TASK predicts that ordered Mg0.25Cd0.75Se0.25Te0.75 (P3m1) has a directionally averaged hole effective mass (harmonic mean) of 0.397 m0.